In6MgCa2 (11-20) surface (P-3m1, trigonal), t_film = 9.6 Å
functional: HSE12s
remark: doubtful: it includes the strain energy of another functional's geometry
surface energy: 0.7 J/m2

MnCs2Cl6 (110) surface (Fm-3m, cubic), t_film = 7.2 Å
functional: SevenNet-0 (machine-learned potential)
surface energy: 0.1 J/m2

alpha-gallium(III) oxide (11-20) surface, t_film = 10.0 Å
functional: LDA
remark: doubtful: it includes the strain energy of another functional's geometry
surface energy: 2.0 J/m2

Cd2Mg2S3Te (11-20) surface (R3m, rhombohedral), t_film = 10.5 Å
functional: r²SCAN+rVV10
remark: doubtful: it includes the strain energy of another functional's geometry
surface energy: 0.5 J/m2

Pt2NiIn4 (R-3m), (10-11) surface, 10.9 Å film
functional: r²SCAN
surface energy: 0.8 J/m2

PtLa2As2 (10-10) surface (P6_3/mmc, hexagonal), t_film = 15.0 Å
functional: r²SCAN+D3(BJ)-ATM+SOC
remark: doubtful: it includes the strain energy of another functional's geometry
surface energy: 1.5 J/m2

TaIr2Ga (I4/mmm), (100) surface, 6.0 Å film
functional: LDA
remark: doubtful: it includes the strain energy of another functional's geometry
surface energy: 3.0 J/m2

Cu3AuPd2 (110) surface (P4/mmm, tetragonal), t_film = 6.4 Å
functional: r²SCAN
surface energy: 1.4 J/m2